Computed values

| Formula | Symmetry | Method | Magnetic moment [Bohr magnetons per atom] |
|---|---|---|---|
| Mg₃SeS₂ | No. 36 | HSE06 | 0.00 |
| In₃Sc₉N₂ | No. 123 | r2SCAN+rVV10 | 0.00 |
| Ta₃TiN₄ | No. 221 | r²SCAN | 0.00 |
| PtRh₃ | No. 139 | r²SCAN | 0.00 |
| Ni₄Sc₃Y | No. 166 | r²SCAN | 0.00 |
| RuCuO₄ | No. 65 | r²SCAN | 0.00 |
| Ga₅Sr₃ | No. 194 | r²SCAN | 0.00 |
| ZrOSe | No. 198 | HSE06 | 0.00 |
| orthorhombic WP | - | r²SCAN | 0.00 |
| Ga₁₅Ag₁₆SbTe₈S₂₄ | No. 1 | r2SCANh | 0.00 |
| CdMg₂Se₃ | No. 36 | r²SCAN | 0.00 |
| Tl₈Ti₈W₇O₄₀SF₈ | No. 5 | r2SCANh | 0.00 |